When the reaction O-H* + AlMe2(OiPr) → O-AlMe2* + iPrOH (AlMe2(OiPr) = isopropoxodimethylaluminium) at a full inhibitor layer of aniline (bound by aniline + OH* → C6H6N* + H2O; 4.5 per nm²), less one molecule per cell, on a-Al<sub>2</sub>O<sub>3</sub> slab with 7.2 surface OH per nm² (1.11 nm² surface unit cell, gas-phase pressure of 10 Pa) is calculated with transition-state theory on optB88-vdW//r2SCAN+rVV10 (remark: not checked against measurements; an unconfirmed saddle; one patch of a glass that a learned potential made; the slab has a lower form; with estimated vibrations), the log10 of the first-order rate constant for reaction of the adsorbed species, in s⁻¹, at 250 °C is 4.6.

When the reaction N-H* + Mo(MeCp)(CO)2(NO) → N-Mo(CO)2(NO)* + MeCpH (Mo(MeCp)(CO)2(NO) = dicarbonyl(methylcyclopentadienyl)(nitrosyl)molybdenum) on amorphous Si3N4 with 4.3 NH2 and 4.3 NH per nm² (1.16 nm² cell, gas at 10 Pa) is calculated with transition-state theory on HSE06-D3(BJ)//r2SCAN+rVV10 (remark: r2SCAN+rVV10 missed its lab check on sticking probabilities; its edge-sharing tetrahedra may be unusually reactive; one patch of a glass that a learned potential made; the slab has a lower form; with estimated vibrations), the log10 of the first-order rate constant for reaction of the adsorbed species, in s⁻¹, at 250 °C is -1.1.

When the reaction [C2H3O2]* + Ru(EtCp)(NC4H4) → EtCp* + [C2H3O2]Ru(NC4H4) (Ru(EtCp)(NC4H4) = (ethylcyclopentadienyl)(pyrrolyl)ruthenium) at a full inhibitor layer of acetic acid (bound by AcOH + OH* → C2H3O2* + H2O; 3.4 per nm²) on amorphous SiO2 with 4.1 OH per nm² (1.45 nm² cell, gas at 10 Pa) is calculated with transition-state theory on HSE06-D3(BJ)//r2SCAN+rVV10 (remark: not checked against measurements; a higher saddle may lie on the way; from a constrained structure, not a true saddle; one patch of a glass that a learned potential made; the slab has a lower form; with estimated vibrations), the log10 of the first-order rate constant for reaction of the adsorbed species, in s⁻¹, at 250 °C is -15.8.

When the reaction HfCl4 → HfCl3* + Cl* at a full inhibitor layer of 3-hexyne (bound by hexyne + H* → C6H11*; 2.5 per nm²) on a-HfO<sub>2</sub> slab with 6.7 surface OH per nm² (1.19 nm² surface unit cell, gas-phase pressure of 10 Pa) is calculated with transition-state theory on rev-vdW-DF2//r2SCAN+rVV10 (remark: not checked against measurements; a lower path may exist; from a constrained structure, not a true saddle; includes a rearrangement of the surface; one patch of a glass that a learned potential made; the top may be a constrained point on the way into the layer; with estimated vibrations), the log10 of the first-order rate constant for reaction of the adsorbed species, in s⁻¹, at 250 °C is -0.9.

We ran transition-state theory on optB88-vdW//r2SCAN+rVV10 on the reaction [C2H5O]* + Hf(NMe2)4 → NMe2* + [C2H5O]Hf(NMe2)3 (Hf(NMe2)4 = tetrakis(dimethylamido)hafnium) at a full inhibitor layer of ethanol (bound by EtOH → C2H5O* + ½ H2; 5.7 per nm²) on clean (0001) facet of Ru (1.57 nm² surface unit cell, gas-phase pressure of 10 Pa) (remark: not checked against measurements; from a constrained structure, not a true saddle; the top may be a constrained point on the way into the layer; with estimated vibrations) and found that its log10 of the first-order rate constant for reaction of the adsorbed species, in s⁻¹, at 250 °C is -7.3.